CaNi2SiAs (I4mm) was studied in DFT (LDA), where its density of states within about 0.2 eV of the Fermi level equals 0.608 states/eV per atom.

Within vdW-DF3-opt1, RhPt2Sn2 (P-3m1) (on the lattice of RhPt2Ga2) is found to have a density of states within about 0.2 eV of the Fermi level of 0.614 states/eV per atom.